## In2Cu (space group I4/mmm)
DFT (PBE) results
density of states within about 0.2 eV of the Fermi energy: 0.427 states/eV per atom
average Fermi velocity: 11.18 10⁵ m/s

## Hf2PbBaO6 (space group Amm2)
DFT-LDA results
mean atomic volume: 13.9 A^3/atom